Simulation summary

[HSE06 (relaxed in HSE06)] interstitial O in amorphous InGaZnO4 of low density (5.24 g/cm³), at a site where it rests at charge 0 as a peroxide ion, with O bonded to Ga at 1.91 Å, Ga at 1.95 Å, and O bonded to In at 2.17 Å (remark: a learned potential made the glass; not checked against measurements, and a related check on crystals missed; one site in one model; a lower form of another sort isn't counted): effective U parameter (correlation energy) = -0.67 eV
[PBE0-D3(BJ)] gas-phase reaction SiH3(NEtMe) → SiH4 + MeN=CHMe: imaginary frequency of the transition state (absolute value) = 858 cm⁻¹, RTS(C-H) for bond breaking = 1.967 Å, RTS(Si-N) for bond breaking = 1.833 Å, transition-state Si-H bond length (bond being formed) = 1.755 Å
[r2SCAN-D4//ωB97X-D3(BJ)] gas-phase dissociative electron attachment e⁻ + ZnMe(NEtMe) → Zn(NEtMe)⁻ + CH3 (remark: not checked against measurements): Eth (thermochemical, 0 K) = 1.73 eV
[ωB97M-V/C-PCM//B3LYP-D4 with no outer waters] the aqueous equilibrium [Ti(OH)4(H2O)2] + C6H5NO2 ⇌ [Ti(C6H4NO2)(OH)3(H2O)] + 2 H2O, ligand, in any protonation state: picolinate (remark: not checked against measurements, and ωB97M-V/SMD's mean absolute error on binding constants is 8.1 log units): log Keq at 25 °C = 12.6
[ωB97M-V//ωB97X-D3(BJ)] dissociative electron attachment to gas-phase NOI yielding O⁻ and NI (remark: not checked against measurements): Eth (thermochemical, 0 K) = 3.96 eV
[r2SCAN+rVV10] a-Si₃N₄ slab terminated by NH₂ (4.3 nm⁻²) and NH (4.3 nm⁻²), reaction N-H* + Ru(EtCp)2 → N-Ru(EtCp)* + EtCpH (Ru(EtCp)2 = bis(ethylcyclopentadienyl)ruthenium) at a full inhibitor layer of butanal (bound by butanal → C4H8O*; 0.9 per nm²), 1.16 nm² cell (remark: not checked against measurements; its edge-sharing tetrahedra may be unusually reactive; one patch of a glass that a learned potential made; the slab has a lower form): transition-state energy relative to the separated reactants = 1.52 eV, Ea from the adsorbed state = 2.59 eV, TS energy on the inhibited surface relative to that on the uninhibited surface, each at its best site = -0.10 eV, ΔEr for forming the adsorbed products from the non-interacting reactants = 0.70 eV, ΔE_rxn (separated reactants → separated products) = 1.80 eV
[PBEsol (partly with r2SCAN force constants) + T-matrix and Boltzmann transport] AlSb, substitutional Sn impurity at the Sb site, charge -1, no free-carrier scattering, 1e20 defects/cm³ (remark: the same calculation in r2SCAN missed its lab check on dopants that give free carriers; the defect's scattering is probably a little low; the change in the bonds probably reaches beyond the atoms calculated): average phonon-defect scattering rate at 0.5 THz due to force-constant changes only = 0.0079 ns⁻¹, average phonon-defect scattering rate at 1 THz due to force-constant changes only = 0.16 ns⁻¹, average phonon-defect scattering rate at 1.5 THz due to force-constant changes only = 8.0 ns⁻¹, average phonon-defect scattering rate at 2 THz due to force-constant changes only = 21 ns⁻¹, average phonon-defect scattering rate at 3 THz due to force-constant changes only = 4.9 ns⁻¹
[r2SCAN+rVV10] SiO₂(101) (α-cristobalite, 4.9 single silanols/nm²), band of the torsion of OH bonded to Si (mixed with the Si-O stretch of OH bonded to Hf and Si; one mode per cell) at the reacting site before the step Hf-O-H* + SiH3(NiPr2) → Hf-O-SiH3* + HNiPr2 (earlier: HfCl4 binds at O-H and loses Cl as HCl, then H2O replaces the grafted group's Cl with OH, releasing HCl (three times)), 1.6 nm² cell (remark: not checked against measurements): IR intensity per cell from the dynamic dipole normal to the surface = 3.0 km/mol
[a collision-limit estimate on ωB97M(2)//PBE0-D3(BJ) with Lindemann falloff] the gas-phase reaction CH2ICHO → CH2CHO + I (remark: not checked against measurements): common logarithm of an upper bound to k in s⁻¹ at 300 °C, N₂ bath gas at 100 Pa = -3.9
[transition-state theory on RPBE with r2SCAN+rVV10's prefactor] isolated Si adatom on Ir(111) (remark: the same calculation in r2SCAN+rVV10 missed its lab check on barriers): single-path hopping rate in the most favourable direction at 25 °C = 3.7e+07 s⁻¹, single-path hopping rate in the most favourable direction at 100 °C = 4e+08 s⁻¹, single-path hopping rate in the most favourable direction at 250 °C = 6.1e+09 s⁻¹, single-path hopping rate in the most favourable direction at 400 °C = 2.8e+10 s⁻¹
[ωB97M-V//ωB97X-D3(BJ)] gas-phase reaction e + HfCl₃(OSiH₃) → HfCl₃ + SiH₃O⁺ + 2e with rearrangement of the cation (remark: not checked against measurements): Eth (thermochemical, 0 K) = 12.21 eV
[rev-vdW-DF2 with HSE06 band edges] InP, substitutional Mg impurity at the In site, with the pure elements as reservoirs (remark: not checked against measurements): energy of defect formation with the Fermi level at the gap centre = -0.42 eV, favoured charge state with the Fermi energy at the middle of the band gap = -1 e
[rev-vdW-DF2] the reaction Rh(Me-amd)(CO)2* + O* → Rh(CH3NC(CH3)NCH2)(CO)2* + OH* on Rh(111), Me-amd: N,N'-dimethylacetamidinate (remark: this method puts whole depositions too far uphill; a bond is so stretched that an adsorbate may be little more than its pieces; a ligand is bound by another atom than usual): reaction energy relative to isolated adsorbed species, without coadsorbate interactions = 0.01 eV
[PBE0-D3(BJ)] gas-phase reaction WF(OH)5 → WF(OH)4 + OH: d(W-O) to the leaving ligand in the reactant = 1.933 Å, Σ(Wiberg-Mayer bond orders) to the leaving ligand = 0.83, relaxed stretching force constant of the bond being broken = 319 N/m, net charge on the dissociating ligand in the undissociated reactant from Bader analysis = -0.57 e, vertical electronic dissociation energy (unrelaxed fragments) = 445 kJ mol⁻¹
[unimolecular rate theory on PBE0-D3(BJ)] gaseous Al(N(CH3)2)3, 10 Pa in 100 Pa of N2 (remark: the same calculation in ωB97M-V missed its lab check on main-group rates; the vapour is mostly oligomers, which may decompose faster; faster routes may be missing): log10 of the total one-step unimolecular decomposition rate by way of monomers in s⁻¹ (100 °C) = -17.8, log10 of the total one-step unimolecular decomposition rate by way of monomers in s⁻¹ (200 °C) = -9.6, log10 of the total one-step unimolecular decomposition rate by way of monomers in s⁻¹ (300 °C) = -4.3, log10 of the total one-step unimolecular decomposition rate by way of monomers in s⁻¹ (400 °C) = -0.5, temperature at which the total one-step unimolecular decomposition rate by way of monomers reaches 0.01 s⁻¹ = 355 °C
[harmonic transition-state theory on optB88-vdW//rev-vdW-DF2] the reaction Al(CH3)(Cp)* → Al(CH3)* + (Cp)* on Al-terminated RuAl(100) (remark: the same calculation in rev-vdW-DF2 missed its lab check on barriers): base-10 logarithm of the forward reaction rate constant in s⁻¹ at 200 °C = 8.4, base-10 logarithm of the forward reaction rate constant in s⁻¹ at 300 °C = 9.4, base-10 logarithm of the forward reaction rate constant in s⁻¹ at 400 °C = 10.1, base-10 logarithm of the per-site reverse rate constant in s⁻¹ at 300 °C and unit coverages = 11.1